Computed values

FePt5Ag2 (space group I4/mmm)
functional: r2SCAN
m(Fe): 3.54 Bohr magnetons

TlMnPuBr6 (space group P-31c)
functional: HSE06
calculated energy gap: 3.08 eV

C17H9Cl2NO3Pb (space group P-1)
functional: r2SCAN+rVV10
G-modulus: 5.0 GPa
E-modulus: 13.5 GPa
negative ratio of transverse to axial strain: 0.34
ρ: 2.48 g cm⁻³
bulk modulus: 11.9 GPa
universal elastic anisotropy (A_U): 4.5

La2CoTi3O10 (space group I-4m2)
functional: r2SCAN+U
hydrostatic pressure coefficient of the energy gap: -63.0 meV/GPa
calculated hydrostatic deformation potential of the gap (dE_g/dlnV): 9.11 eV
calculated dE_g^dir/d ln V: 9.11 eV
volume dependence of the magnetic moment, ∂ln m/∂ln V: 0.17
bulk modulus: 144 GPa

HfCo6As4 (space group P-6m2)
functional: r2SCAN
maximum spin moment within an atomic sphere: 1.02 Bohr magnetons

PbDyCuSe3 (space group Pnma)
functional: r2SCAN
electric field gradient V_zz at Pb: -6.28 ×10²¹ V/m²
(V_xx − V_yy)/V_zz at the Pb site: 0.13
electric field gradient V_zz at Cu: -1.32 ×10²¹ V/m²
(V_xx − V_yy)/V_zz at the Cu site: 0.23
Cu quadrupolar coupling magnitude: 7.00 MHz
highest Cu NQR frequency: 3.53 MHz

Ni2RhSn (space group C2/m)
functional: r2SCAN
Ni-3d N(E_F) per eV per Ni atom: 0.97
Rh-4d N(E_F) per eV per Rh atom: 0.69
Sn-5s N(E_F) per eV per Sn atom: 0.034
Sn-5p N(E_F) per eV per Sn atom: 0.20

NaLaNiWO6 (space group P21/m)
functional: r2SCAN+U
La 5d PDOS per atom integrated over occupied states: 1.1
centroid of the occupied La 5d PDOS (E_VBM = 0): -2.78 eV
La 4f PDOS per atom integrated over occupied states: 0.2
centroid of the occupied La 4f PDOS (E_VBM = 0): -1.76 eV
Ni 3d PDOS per atom integrated over occupied states: 8.2
centroid of the occupied Ni 3d PDOS (E_VBM = 0): -2.33 eV